Simulation summary

When the reaction O-Sn(OMe)3* + H2O → O-Sn(OH)(OMe)2* + MeOH (co-reactant's ligand exchange; following O-H* + Sn(OMe)4 → O-Sn(OMe)3* + MeOH; the grafted Sn is bonded to one O and one OH of the surface) on α-cristobalite SiO2(101) with 4.9 single silanols per nm² (1.63 nm² cell) is calculated with r²SCAN+rVV10 (remark: this method missed its lab check on barriers), the E(TS) − E(adsorbed reactants) is 0.35 eV, the transition-state energy relative to the separated reactants is -0.63 eV, the transition-state energy relative to the adsorbed products is 0.35 eV and the effective barrier with desorption included (largest climb from any state to a later one along the reaction path) is 1.04 eV. We ran r2SCAN meta-GGA on an O atom (bonded to 3 In and 1 Ga; to 2 In and 1 Ga without the defect; 2.84 Å from the defect) at interstitial H (charge -1; as H on metal; nearest metals Zn at 1.7 Å, In at 1.9 Å, In at 2.7 Å, In at 3.3 Å and Ga at 3.3 Å) in amorphous 5:1:3 indium-gallium-zinc oxide (remark: not checked against measurements; a learned potential made the glass; usually not the lowest form at this charge; without the cell's charged background, about 0.2 eV higher per unit of positive charge; with the core hole its sign may differ) and found that its initial-state O 1s core-level binding energy shift relative to the O average in the defect-free film is 0.01 eV and its defect-induced initial-state shift in the O 1s binding energy of the same atom is -0.17 eV. When the third transition state in the aqueous cleavage of the Ge-Ge bond of GeH(GeH3)(OH)-GeH3 (a cluster model of germanium) by HF with H3O⁺ (3 further explicit waters, etchant at 1 mol/L, its parts already together, associative path; at this point: H transfer) is calculated with ωB97M-V/SMD//B3LYP-D4, the central Ge atomic charge (IAO) is 1.07 e and the leaving-germanium IAO charge is -0.20 e. We ran RPBE on r²SCAN geometries on vacancy-mediated migration of Co in ZrSi2 (zirconium disilicide) in Cmcm, no. 63 (replacing Si, paired with a vacancy on the Si sublattice, axis lengths c < a < b) (remark: not checked against measurements) and found that its vacancy–solute binding energy, positive for attraction is 0.84 eV. We ran RPBE on r²SCAN+rVV10 geometries on a shorted FeCAP made of (111)-oriented Pca21 ZrO2 and Ru(0001) electrodes (6 cation planes thick, hcp Ru strained to fit the film, abrupt single-domain model, polarization counted from cubic fluorite, with 1 O removed for each outermost cation at its top interface, polarized toward the top interface) (remark: the same calculation in HSE06 missed its lab check) and found that its electron injection barrier at the electrode from which the polarization points away is 1.34 eV, its n-type Schottky barrier with polarisation pointing towards the interface is 1.06 eV, its Φp (P pointing away from the interface) is 2.56 eV and its hole injection barrier at the electrode to which the polarization points is 2.84 eV. We ran optB88-vdW//rev-vdW-DF2 on atomic Zn adsorbed on Rh(111) precovered with 15.9 Zn per nm² (1.57 nm² cell) (remark: the same calculation in rev-vdW-DF2 missed its lab check on clean surfaces; the clean surface's cell may differ in width) and found that its adsorption energy penalty vs. the clean surface (positive = weaker binding) is 1.23 eV. We ran r²SCAN+rVV10 on a C atom (in C2H5; bonded to 2 H and C, and to Ga of the surface) of reacted AlEt3 (split into C4H10Al (on Ga and O) and C2H5 (on Ga)) on bare β-Ga2O3(010) (coverage 0.73 per nm²) (remark: the surface is metastable, as it has a lower form; other products may be lower) and found that its shortest C–H bond is 1.09 Å, its length of the longest carbon–hydrogen bond is 1.10 Å, its bond distance R(C–C) is 1.53 Å, its C(adsorbate)-Ga(surface) bond distance is 1.96 Å and its z coordinate relative to the highest non-hydrogen atom of the slab without adsorbate is 1.8 Å. When an O atom (bonded to 1 In and 3 Zn; 3.07 Å from the defect) at an O vacancy holding one H (charge -1; as H on metal; the missing O was bonded to 2 In and 2 Zn; nearest metals Zn at 1.9 Å, In at 2.1 Å, Zn at 2.7 Å, In at 3.0 Å and Ga at 3.2 Å) in amorphous In-Ga-Zn oxide (In:Ga:Zn = 1:1:2) is calculated with r2SCAN meta-GGA (remark: such values missed their lab check; a learned potential made the glass; metals trap two of the electrons, and in HSE06 such forms are almost never as stable as charge +1), the ¹⁷O NMR quadrupolar coupling parameter C_Q is 3.04 MHz and the ηQ is 0.19. We ran HSE06 hybrid DFT on the Ta_Al defect in ordered Ga0.75Al0.25P in P-43m, no. 215 (ordered alloy) and found that its distance between Ta and its nearest neighbor P in the +1 charge state is 2.41 Å, its displacement of Ta from the lattice site in charge state +1 is 0.01 Å, its distance between Ta and its nearest neighbor P in the 0 charge state is 2.43 Å and its displacement of Ta from the lattice site in charge state 0 is 0.01 Å. We ran rev-vdW-DF2 on the reaction Mo(CH2CHCH2)Cp(CO)2* → Mo(CH2CHCH2)(CO)2* + (Cp)* on Mo(321) (remark: this method missed its lab check) and found that its apparent activation energy relative to the gas-phase reactant is -5.16 eV. When a 3-layer stack of α-In2Se3-type In2S3 (fourfold side down) in AbBcA BcCaB CaAbC stacking (site order: bottom to top, uppercase = anion) is calculated with r²SCAN+rVV10 (remark: not checked against measurements; rough, as the gap is nearly or fully closed), the valence-band maximum (VBM) aligned to the vacuum above the slab (at a fraction 0.29 of the Γ→M line) is -7.412 eV, the proportion of the valence-band-edge state localised in layer 1 from the bottom is 0.00 %, the proportion of the valence-band-edge state localised in layer 2 from the bottom is 0.00 %, the proportion of the valence-band-edge state localised in layer 3 from the bottom is 100 %, the energy of the conduction band bottom at the zone centre with the top-side vacuum level set to zero is -7.450 eV and the contribution of layer 1 from the bottom to the conduction band minimum is 0.00 %. When the C_O–Cl_O center in monoclinic zirconia (charge -2, spin 1/2, on the O site with 4 Zr at a mean 2.21 Å and the O site with 3 Zr at a mean 2.09 Å, about C1 symmetry, nucleus: Zr with 7 O at 2.06 to 2.29 Å, 5.55 Å from the atom with the most spin) is calculated with PBEsol on HSE06 geometries (remark: hardly checked against measurements for such a metal; the orbital term is left out, and may be large; the isotropic part lacks core polarization), the b(⁹¹Zr) (axial hf coupling, A∥ = a + 2b) is 0.47 MHz.